r2SCAN+rVV10 gives CsHg5Br11 (C2/m) a mean Bader basin volume (Cs) of 36.9 Å³, a mean Bader basin volume (Hg) of 23.9 Å³ and a mean Bader basin volume (Br) of 35.3 Å³.